Simulation summary

Q: What does DFT-r2SCAN give for Sc$_{3}$AlO [No. 221]?
A: The shear modulus is 71 GPa and the Young's modulus is 174 GPa.

Q: What does DFT-r2SCAN give for MgSi$_{3}$ [No. 57]?
A: The net moment is 0.0 μB per atom.